First-principles data

orthorhombic BaSbS2F [Pnma], light: 638, lifetime: 1, gap: HSE06, bands: semilocal, shift: 0.8 by a photovoltaic cell's simulation (drift-diffusion from r2SCAN and HSE06, with an input set by hand) (remark: with an input set by hand) => power conversion efficiency under 638 nm laser illumination 45.3 %, Voc (638 nm laser) 1.22 V, zero-bias spectral responsivity (SR) at a laser wavelength of 638 nm 490 mA/W, fill factor under 638 nm laser illumination 76 %
tetragonal ordered Hg0.5Zn0.5S [I-42d], light: 638, lifetime: 1, gap: HSE06, bands: semilocal by a photovoltaic cell's simulation (drift-diffusion, with HSE06's gap and AMSET on r2SCAN's bands) => power conversion efficiency under 638 nm laser illumination 51.2 %, Voc (638 nm laser) 1.25 V, zero-bias spectral responsivity (SR) at a laser wavelength of 638 nm 493 mA/W, fill factor under 638 nm laser illumination 83 %
triclinic CdZn3Si4As8 [P1] by a photovoltaic cell's simulation (drift-diffusion, with HSE06's gap and AMSET on r2SCAN's bands) => power conversion efficiency under 638 nm laser illumination 52.2 %, fill factor under 638 nm laser illumination 82 %, zero-bias spectral responsivity (SR) at a laser wavelength of 638 nm 490 mA/W, Voc (638 nm laser) 1.30 V
tetragonal Cu3In2Ga3P2S6 [I-42m] by a photovoltaic cell's simulation (drift-diffusion, with HSE06's gap and AMSET on r2SCAN's bands) => power conversion efficiency under 638 nm laser illumination 53.2 %, fill factor under 638 nm laser illumination 82 %, zero-bias spectral responsivity (SR) at a laser wavelength of 638 nm 501 mA/W, Voc (638 nm laser) 1.29 V